Calculated properties

When Pd at infinite dilution in NiCu3 [Pm-3m] is calculated with r2SCAN (remark: it replaces Ni; with a chemical potential of 0.0 eV for the replaced atom), the heat of solution with respect to the pure elemental solute is -0.38 eV.
When Pt at infinite dilution in ε-Fe2N-type W2C is calculated with r2SCAN (remark: it replaces W; with a chemical potential of 0.0 eV for the replaced atom), the heat of solution with respect to the pure elemental solute is 1.30 eV.
When Cr at infinite dilution in tetragonal Mo5Si3 [I4/mcm] is calculated with r2SCAN (remark: it replaces Mo; with a chemical potential of -0.31 eV for the replaced atom), the heat of solution with respect to the pure elemental solute is -0.16 eV.
When a dilute Ru solute in Sb4Te3 [R-3m] is calculated with r2SCAN+rVV10 (remark: it replaces Sb; with a chemical potential of 0.0 eV for the replaced atom), the heat of solution with respect to the pure elemental solute is 0.20 eV.
We ran r2SCAN on Al at infinite dilution in SrNiSn3 [I4mm] (remark: it replaces Sn; with a chemical potential of -0.03 eV for the replaced atom) and found that its heat of solution with respect to the pure elemental solute is 0.03 eV.
We ran r2SCAN+rVV10 on a dilute Hf solute in LaScSb [I4/mmm] (remark: it replaces Sc; with a chemical potential of -0.1 eV for the replaced atom) and found that its heat of solution with respect to the pure elemental solute is 0.65 eV.
We ran r2SCAN on a dilute Cu solute in W7Mo [Im-3m] (remark: it replaces W; with a chemical potential of 0.0 eV for the replaced atom) and found that its heat of solution with respect to the pure elemental solute is 1.46 eV.
When a dilute Cu solute in YPd5Al2 [I4/mmm] is calculated with r2SCAN (remark: it replaces Al; with a chemical potential of -1.57 eV for the replaced atom), the heat of solution with respect to the pure elemental solute is 0.09 eV.
When Mn at infinite dilution in ScV2Al20 [Fd-3m] is calculated with r2SCAN (remark: it replaces Al; with a chemical potential of 0.0 eV for the replaced atom), the heat of solution with respect to the pure elemental solute is -0.62 eV.
When Co at infinite dilution in W2N [P63/mmc] is calculated with r2SCAN (remark: it replaces W; with a chemical potential of 0.0 eV for the replaced atom), the heat of solution with respect to the pure elemental solute is 0.46 eV.
We ran r2SCAN on As at infinite dilution in B2 NiAl (remark: it replaces Al; with a chemical potential of -1.14 eV for the replaced atom) and found that its heat of solution with respect to the pure elemental solute is 0.62 eV.
When Sn at infinite dilution in C16 CuAl2 is calculated with r2SCAN (remark: it replaces Al; with a chemical potential of 0.0 eV for the replaced atom), the heat of solution with respect to the pure elemental solute is 0.81 eV.
We ran r2SCAN on a dilute La solute on Ti's site in rock-salt TiC [Fm-3m] (remark: with a chemical potential of -1.96 eV for the replaced atom) and found that its heat of solution with respect to the pure elemental solute is 5.38 eV.
We ran r2SCAN on Ag at infinite dilution in Hf2InC MAX phase (remark: it replaces In; with a chemical potential of -0.94 eV for the replaced atom) and found that its heat of solution with respect to the pure elemental solute is 0.42 eV.
When Sn at infinite dilution in Cr2As [P-62m] is calculated with r2SCAN (remark: it replaces As; with a chemical potential of -0.81 eV for the replaced atom), the heat of solution with respect to the pure elemental solute is 0.89 eV.
When Sn at infinite dilution in Co2FeAl [Fm-3m] is calculated with r2SCAN (remark: it replaces Al; with a chemical potential of -1.12 eV for the replaced atom), the heat of solution with respect to the pure elemental solute is 0.38 eV.